- ordered ZnS₀.₅Se₀.₅(11-20) (space group R3m), t_film = 4.0 Å: PBE calculated min. direct gap 2.609 eV